First-principles data

Calculations on Nb1 Rh6 Sc1 (space group No. 187) with r²SCAN yield a real part of the dielectric function at 633 nm of 10 and an ε_2 at 633 nm of 34. Calculations on Ag1 Ca1 In1 (space group No. 44) with r²SCAN yield a real part of the dielectric function at 633 nm of -10 and an ε_2 at 633 nm of 20. Calculations on B2 C1 Ir2 Np1 (space group No. 139) with r²SCAN yield a real part of the dielectric function at 633 nm of 3.6 and an ε_2 at 633 nm of 19. Calculations on Ag1 Ir1 Mg5 (space group No. 123) with r²SCAN yield a real part of the dielectric function at 633 nm of -13 and an ε_2 at 633 nm of 13. Calculations on Sc3 Zn5 (space group No. 139) with r²SCAN yield a real part of the dielectric function at 633 nm of 2.8 and an ε_2 at 633 nm of 17. Calculations on Cu1 In2 (space group No. 225) with r²SCAN yield a real part of the dielectric function at 633 nm of -12 and an ε_2 at 633 nm of 47. With r²SCAN, we obtain for O10 P3 Pb2 (space group No. 8) a real part of the dielectric function at 633 nm of 2.5 and an ε_2 at 633 nm of 1.0. With r²SCAN, we obtain for In1 Pd1 (space group No. 198) a real part of the dielectric function at 633 nm of -8.8 and an ε_2 at 633 nm of 21. Calculations on Y3CuAl3Sn2 (space group P-62m) with r²SCAN yield a real part of the dielectric function at 633 nm of 3.2 and an ε_2 at 633 nm of 26. With r²SCAN, we obtain for Au5 Sc3 (space group No. 123) a real part of the dielectric function at 633 nm of 7.4 and an ε_2 at 633 nm of 15. Calculations on In1 Te2 Zr1 (space group No. 164) with r2SCAN+rVV10 yield a real part of the dielectric function at 633 nm of 1.7 and an ε_2 at 633 nm of 10. With r²SCAN, we obtain for Y2Zn2Ga (space group Cmmm) a real part of the dielectric function at 633 nm of -0.36 and an ε_2 at 633 nm of 13.